{"compound": "C13H12Cl2N4OPb", "space_group": "P-1, triclinic", "method": "r2SCAN+rVV10", "effective hole mass for density of states calculations [m₀]": 5.4, "Nv at 300 K [cm^-3]": 3.1e+20, "energy separation ΔE to the next valence band [eV]": 0.02}
{"compound": "F3NbO", "space_group": "Immm, orthorhombic", "method": "r2SCAN+rVV10", "effective hole mass for density of states calculations [m₀]": 15, "Nv at 300 K [cm^-3]": 1.5e+21, "energy separation ΔE to the next valence band [eV]": 0.03}
{"compound": "β-AgIO3", "method": "r2SCAN+rVV10", "effective hole mass for density of states calculations [m₀]": 7.0, "Nv at 300 K [cm^-3]": 4.6e+20, "energy separation ΔE to the next valence band [eV]": 0.00}
{"compound": "AuS", "space_group": "C2/m, monoclinic", "method": "r2SCAN+rVV10", "effective hole mass for density of states calculations [m₀]": 1.4, "Nv at 300 K [cm^-3]": 4e+19, "energy separation ΔE to the next valence band [eV]": 0.57}
{"compound": "H2INaSe", "space_group": "Pmma, orthorhombic", "method": "r2SCAN+rVV10", "effective hole mass for density of states calculations [m₀]": 2.0, "Nv at 300 K [cm^-3]": 7.1e+19, "energy separation ΔE to the next valence band [eV]": 0.00}
{"compound": "C16H11Cl4CsO6", "space_group": "P-1", "method": "r2SCAN+rVV10", "effective hole mass for density of states calculations [m₀]": 10, "Nv at 300 K [cm^-3]": 7.9e+20, "energy separation ΔE to the next valence band [eV]": 0.00}
{"compound": "F3H4NOTi", "space_group": "Pma2, orthorhombic", "method": "r2SCAN+rVV10", "effective hole mass for density of states calculations [m₀]": 6.1, "Nv at 300 K [cm^-3]": 3.8e+20, "energy separation ΔE to the next valence band [eV]": 0.02}
{"compound": "AuN2Te", "space_group": "P-1, triclinic", "method": "r2SCAN+rVV10", "effective hole mass for density of states calculations [m₀]": 3.9, "Nv at 300 K [cm^-3]": 2e+20, "energy separation ΔE to the next valence band [eV]": 0.04}
{"compound": "KYI4", "space_group": "C2/m", "method": "r2SCAN+rVV10", "effective hole mass for density of states calculations [m₀]": 2.2, "Nv at 300 K [cm^-3]": 8.2e+19, "energy separation ΔE to the next valence band [eV]": 0.05}
{"compound": "Br6InY", "space_group": "C2, monoclinic", "method": "r2SCAN+rVV10", "effective hole mass for density of states calculations [m₀]": 2.8, "Nv at 300 K [cm^-3]": 1.2e+20, "energy separation ΔE to the next valence band [eV]": 0.08}
{"compound": "MgGeF4", "space_group": "C2", "method": "r2SCAN+rVV10", "effective hole mass for density of states calculations [m₀]": 4.4, "Nv at 300 K [cm^-3]": 2.3e+20, "energy separation ΔE to the next valence band [eV]": 0.69}
{"compound": "Cl8CuNaSc2", "space_group": "P-1, triclinic", "method": "r2SCAN+rVV10", "effective hole mass for density of states calculations [m₀]": 9.3, "Nv at 300 K [cm^-3]": 7.1e+20, "energy separation ΔE to the next valence band [eV]": 0.38}
{"compound": "Au2CaGeS2Se2", "space_group": "C2, monoclinic", "method": "r2SCAN+rVV10", "effective hole mass for density of states calculations [m₀]": 0.77, "Nv at 300 K [cm^-3]": 1.7e+19, "energy separation ΔE to the next valence band [eV]": 0.67}
{"compound": "ordered Mg0.5Cd0.5Cl2", "space_group": "C2/m, monoclinic", "method": "r2SCAN+rVV10", "effective hole mass for density of states calculations [m₀]": 6.2, "Nv at 300 K [cm^-3]": 3.8e+20, "energy separation ΔE to the next valence band [eV]": 0.00}
{"compound": "Ag3FI2", "space_group": "Cmcm, orthorhombic", "method": "r2SCAN+rVV10", "effective hole mass for density of states calculations [m₀]": 3.2, "Nv at 300 K [cm^-3]": 1.4e+20, "energy separation ΔE to the next valence band [eV]": 0.11}
{"compound": "Cl3Np", "space_group": "Cmcm, orthorhombic", "method": "r2SCAN+rVV10", "effective hole mass for density of states calculations [m₀]": 13, "Nv at 300 K [cm^-3]": 1.2e+21, "valence-band separation Ev1 − Ev2 within the VBM spin channel [eV]": 0.01}
{"compound": "F19O5V6", "space_group": "P1, triclinic", "method": "r2SCAN+U+rVV10", "effective hole mass for density of states calculations [m₀]": 7.6, "Nv at 300 K [cm^-3]": 5.2e+20, "valence-band separation Ev1 − Ev2 within the VBM spin channel [eV]": 1.46}
{"compound": "InTiI4", "space_group": "C2/m", "method": "r2SCAN+U+rVV10", "effective hole mass for density of states calculations [m₀]": 0.66, "Nv at 300 K [cm^-3]": 1.3e+19, "valence-band separation Ev1 − Ev2 within the VBM spin channel [eV]": 0.81}
{"compound": "AlScSe3", "space_group": "Ama2, orthorhombic", "method": "r2SCAN+rVV10", "effective hole mass for density of states calculations [m₀]": 0.95, "Nv at 300 K [cm^-3]": 2.3e+19, "energy separation ΔE to the next valence band [eV]": 0.13}
{"compound": "Fe(SCN)2", "space_group": "C2/m", "method": "r2SCAN+rVV10", "effective hole mass for density of states calculations [m₀]": 11, "Nv at 300 K [cm^-3]": 9.6e+20, "valence-band separation Ev1 − Ev2 within the VBM spin channel [eV]": 0.58}
{"compound": "F3GaH3N", "space_group": "Aem2, orthorhombic", "method": "r2SCAN+rVV10", "effective hole mass for density of states calculations [m₀]": 13, "Nv at 300 K [cm^-3]": 1.2e+21, "energy separation ΔE to the next valence band [eV]": 0.00}
{"compound": "AgAsS3", "space_group": "Pnma, orthorhombic", "method": "r2SCAN+rVV10", "effective hole mass for density of states calculations [m₀]": 2.1, "Nv at 300 K [cm^-3]": 7.4e+19, "energy separation ΔE to the next valence band [eV]": 0.03}
{"compound": "ordered SnTe0.5S1.5", "space_group": "C2/m, monoclinic", "method": "r2SCAN+rVV10", "effective hole mass for density of states calculations [m₀]": 1.2, "Nv at 300 K [cm^-3]": 3.3e+19, "energy separation ΔE to the next valence band [eV]": 0.16}
{"compound": "Sb2OTe2", "space_group": "C2/m", "method": "r2SCAN+rVV10", "effective hole mass for density of states calculations [m₀]": 1.5, "Nv at 300 K [cm^-3]": 4.5e+19, "energy separation ΔE to the next valence band [eV]": 0.34}